crystal & space group & case & theory & result \\
\hline
Zn$_{2}$Sn$_{2}$As$_{3}$P & C2 & antimony on the tin site, under the most favorable growth conditions for the defect & r2SCAN+rVV10 with HSE06 band edges & formation energy with the Fermi level at midgap 0.91 eV \\
BiUS4 & P2/m & - & r2SCAN+rVV10 & monolayer ionization potential 6.54 eV; χ (monolayer) 5.40 eV; layer thickness d (between outermost atomic centres) 2.88 angstrom; lattice strain on going from bulk to free-standing monolayer 0.0 %; bulk interlayer spacing 5.80 angstrom; shortest distance between atoms in adjacent layers 3.61 angstrom \\
Eu$_{3}$NbO$_{6}$(10-1) & P2$_{1}$/c & outermost layer O, subsurface O and O & r2SCAN & outward displacement of the outermost O atoms relative to the slab centre -0.32 angstrom \\
tetragonal Al2 Au2 Sm1(0 0 1) & P4/nmm & Au termination above 2 Al and, on the other side, Sm termination above Al & r2SCAN & average surface energy 1.55 J m-2; half the trace of the mean surface stress tensor (tensile positive) 0.1 N/m \\